Calculated properties

orthorhombic In₃AgAu₁₂ [Amm2], neutral Ag-on-In antisite (site 1 of 2), 32-site supercell, all Δμ = 0 relative to the elemental phases by r2SCAN+SOC (remark: doubtful: it includes the strain energy of another functional's geometry) → ΔEf 0.41 eV
tetragonal bismuth oxytelluride [I4/mmm], In-for-Bi substitution, on 1 of 10 sublattice sites by r²SCAN → ΔE_sub -0.29 eV
KNaPdS2 [Cmc21], (010) surface, 22.0 Å film by r²SCAN → valence band maximum below the vacuum level 3.71 eV
rutile titanium(IV) oxide by HSE → mh* (harmonic average over directions) 2.658 m_0 [experiment: TiO2 (anatase, I41/amd): hole mass 0.8 m_e (298 K)]
Hf2ZnSi, (010) film, about 9 Å thick (on the ordered crystal's own axes), with Ga for the outermost Zn by HSE → electronic density of states near the Fermi level (within about 0.2 eV) 0.471 states/eV per atom
CdSnS2 [P63mc], (11-20) surface, 9.9 Å film by HSE → CBM depth below vacuum 3.53 eV
tetragonal Ni₅Cr [P4/mmm], (110) surface plane, 8.6-Å-thick slab by r²SCAN → work function φ 4.65 eV
monoclinic Al₂GaYN₄ [Pm], neutral vacant N site (next to 1 Al, 2 Ga and 1 Y), 32-atom supercell by r2SCAN+D3(BJ)-ATM → total spin magnetic moment of the cell 1 Bohr magnetons, largest single-site spin moment (m_max) 0.067 Bohr magnetons